Computed values

| formula | symmetry | system | functional | remark | result | lab value |
|---|---|---|---|---|---|---|
| ordered InSe0.5S0.5 | #156 | neutral selenium vacancy (V_Se) | r2SCAN+rVV10 with the RPA's correction | - | selenium vacancy energy E_vac with the random-phase approximation (RPA) correction 2.59 eV | - |
| CaPo | Fm-3m | - | r2SCAN+rVV10 | - | theoretical band gap 1.74 eV | - |
| Ti2V3C4 | #12 | dilute limit of Si doping | r2SCAN | - | solution energy of Si on the C site 2.56 eV; solution energy of Si on the C site at saturation 3.63 eV; volume change per Si atom substituting for C 10.6 Å3 | - |
| Nb3P | #86 | non-spin-polarized | r2SCAN | - | calculated density 7.82 g/cm³; E_coh 6.40 eV/atom; N(EF) 0.632 per eV per atom | Nb3P (P42/n): density 7.875 g/cm³ (X-ray) |
| Y4Rh7As6(211) surface | #229 | - | r2SCAN | - | work function Φ 3.67 eV | - |
| Lu3NbO7 | #20 | - | r2SCAN | - | net spin moment 0.00 μ_B/atom | - |
| K2NaFeO3 | Cmme | - | r2SCAN | - | volume 16.1 Å^3/atom | - |
| NbRhTe5 | #63 | - | r2SCAN+rVV10 | - | net spin moment 0.00 μ_B/atom | - |
| Y2ScNi | #62 | - | r2SCAN | - | elongation of the Wulff polyhedron 1.01; flatness of the equilibrium crystal shape 1.01; largest {hkl} Wulff area fraction 18 %; weighted surface energy of the Wulff shape 1.21 J/m²; formation energy of a 5 nm nanoparticle 0.030 eV/atom; sphericity of the Wulff shape 0.97 | - |
| monoclinic FeNbO4(010) surface | #13 | - | r2SCAN | - | surface formation energy 0.80 J/m² | - |
| Bi3ScS6 | R-3 | Mg on Bi's site | the study of a defect (r2SCAN, against HSE06's band edges) | - | defect formation energy for a midgap Fermi level, minimized over the allowed atomic chemical potentials 0.50 eV | - |
| Co2Ni7 | #162 | - | r2SCAN | - | calculated density 9.25 g/cm³; decomposition energy (negative if stable) 13 meV/atom; E_coh 4.67 eV/atom; N(EF) 0.97 per eV per atom | - |
| sudburyite (PdSb) | - | (10-11)-oriented surface | r2SCAN | - | work function Φ 4.71 eV | - |
| ordered Na0.75Li0.25(011) surface | #71 | - | r2SCAN | - | surface formation energy 0.26 J/m² | - |
| Zr2Rh3Pd3 | Pmmm | (112) surface | RPBE | - | RPBE Ead(CO) -2.112 eV | - |
| CoB | Pnma | (210) surface | r2SCAN | on (210), N next to B and Co, H to Co | energy barrier for dissociating gaseous NH3 on the surface (r²SCAN) 0.17 eV; Ea(NH3* dissociation, r2SCAN) 1.29 eV; r2SCAN saddle-point energy for NH3 dissociation 0.17 eV | - |